Simulation summary

compound & space group & system & method & remark & result \\
\hline
zinc-blende AlAs & F-43m & O on As's site next to interstitial H, in its lowest form at each charge & DFT-r2SCAN & one charge would lose its carrier to a band; not checked against measurements & transition level above valence band (+2/0) -0.11 eV; pressure coefficient of the transition level's height above the valence band (+2/0) -78 meV/GPa; pressure coefficient of the transition level's depth below the conduction band (+2/0) 58 meV/GPa \\
gas-phase reaction Zr(CH2tBu)Cl3 → ZrCl3 + CH2tBu & - & - & PBE0-D3(BJ) & - & Zr-C distance to the leaving ligand in the reactant 2.176 Å; total Wiberg-Mayer bond order to the leaving ligand 0.92; relaxed force constant of the bond that breaks 189 N/m; Bader charge on the leaving ligand in the reactant -0.43 e; electronic dissociation energy to unrelaxed fragments 334 kJ/mol \\